Simulation summary

[r²SCAN] Y5Pd2Bi (I4/mcm, No. 140): number of electrons outside the atoms per formula unit = 0.21
[HSE06 with spin–orbit coupling] In2P2O7 (P2_1/c, No. 14), p-type conduction (remark: The holes are so heavy that they may hop rather than move in bands, which the calculation assumes): peak τ-scaled power factor σS²/τ at 600 K = 11 ×10¹⁰ W/(m K² s), peak τ-scaled power factor σS²/τ at 900 K = 13 ×10¹⁰ W/(m K² s)
[r2SCAN with spin–orbit coupling] SrFeGaP (P4/nmm, No. 129): orbital magnetic moment of iron with spins along [1 −1 0] = 0.058 Bohr magnetons, m_L(Fe) with spins along the c direction = 0.051 Bohr magnetons
[r2SCAN with spin–orbit coupling] 6-MnP4 (P-1) (remark: The undoped crystal's own electrons and holes change the coefficient by 10 μV/K or more up to 10¹⁸ per cm³ at 600 K and up to 10¹⁹ at 900 K, and the second set's often at heavier doping and lower temperature too. Those values hang on the gap, and on giving electrons and holes the same relaxation time. r2SCAN usually makes a gap too narrow): σ_3/τ (undoped, 300 K) = 2e-06 ×10¹⁸ per Ω m s, σ_3/τ (undoped, 600 K) = 0.0039 ×10¹⁸ per Ω m s
[r²SCAN] CaAg3Ni4O12 (Im-3, No. 204): spin-wave stiffness constant D = 949 meV Å², micromagnetic exchange stiffness = 5.7 pJ/m
[r²SCAN] tetra-auricupride (CuAu), neutral gold-site vacancy, Au-rich (remark: ends as Cu on Au's site, 4.9 Å from a vacancy of Cu): ΔE_f = 0.76 eV
[r²SCAN] Ru2AuZn9 (P4/mmm), 197Au Mössbauer spectrum: quadrupolar splitting for Au = 0.05 mm/s
[r2SCAN with spin–orbit coupling] Y2Fe5B4 (Fmmm, No. 69): MAE density = 0.61 MJ/m³, MAE = 0.099 meV per magnetic atom, μ₀H_a = 3.4 T, magnetic hardness parameter √(K/(μ₀M_s²)) = 1.95, theoretical maximum energy product = 40 kJ/m³
[r²SCAN] ThHg3 (P6_3/mmc, No. 194): Hg-site V_zz = 17.5 ×10²¹ V/m², EFG asymmetry parameter η at the Hg site = 0.91
[HSE06 with spin–orbit coupling] zircon-type LuVO4 (I4_1/amd, No. 141), p-type conduction: Seebeck coefficient α for a doping density of 1e+18/cm³ at 600 K = 816 uV/K, Seebeck coefficient α for a doping density of 1e+19/cm³ at 600 K = 618 uV/K, Seebeck coefficient α for a doping density of 1e+20/cm³ at 600 K = 421 uV/K, Seebeck coefficient α for a doping density of 1e+21/cm³ at 600 K = 232 uV/K
[r²SCAN] Y2RhAuC (P4/mmm): Au-site V_zz = -7.00 ×10²¹ V/m², EFG asymmetry parameter η at the Au site = 0.00
[r2SCAN+rVV10] Ba2As (Fm-3m, No. 225): Drude plasma energy ħΩ_p = 1.04 eV, rms Fermi velocity ⟨v_F²⟩^(1/2) = 2.24 ×10⁵ m/s, ρλ = 115 ×10⁻¹⁶ Ω m²